First-principles data

tetragonal ordered In0.5Ga0.5N (P-4m2) / r2SCAN / a 3.342 Å / cell length c 9.569 Å
orthorhombic K2P3 (Fddd), Sr_K defect (8-fold site), substituted fraction x = 1/16 / r2SCAN / a 8.246 Å / cell length b 14.81 Å / cell length c 18.52 Å / ⟨d⟩ from the doped site to its 8 NNs 3.301 Å / per-atom volume change ΔV/V_0 -1.936 %
orthorhombic Hf4BN2 (Cmcm), P_N defect, substituted fraction x = 1/12 / r2SCAN / a 3.293 Å / cell length b 10.64 Å / cell length c 11.14 Å / ⟨d⟩ from the doped site to its 6 NNs 2.433 Å / per-atom volume change ΔV/V_0 2.518 %
NiAs-type aluminum arsenide / r2SCAN / a 3.751 Å / cell length c 5.931 Å
Y2CuSe (P21/m) / r2SCAN / a 3.966 Å / cell length b 4.087 Å / cell length c 11.53 Å
cubic uranium dioxide / PBEsol / a 5.356 Å [measured: a = 5.468 Å]
SrH2S2 (P-3m1) / HSE06+D3 / a 4.641 Å / cell length c 5.955 Å / mass density 2.298 g cm⁻³ / average nearest-neighbor distance 1.671 Å / average layer-to-layer distance 5.955 Å
K3MoO3F3 (R3), Ta substituting for Mo, 14.3% Ta / HSE06 / a 6.260 Å / cell length c 15.52 Å / ⟨d⟩ from the doped site to its 3 NNs 1.860 Å / per-atom volume change ΔV/V_0 0.516 %